First-principles data

crystal & symmetry & system & functional & computed band gap [eV] \\
\hline
MgZnTe2 & Pna21 & (010) surface, 17.7 Å film & OFR2 & 2.3 \\
Na$_2$ZnSiSe$_4$ & Fmm2 & - & LDA & 0.9 \\